First-principles data

Crystal; Symmetry; System; Functional; Remark; ω_max(Γ) [cm^-1]
tetragonal lithium tetraiodoaluminate; I-4; biaxially strained by -1% in the (100) plane; r2SCAN; without LO-TO splitting; 337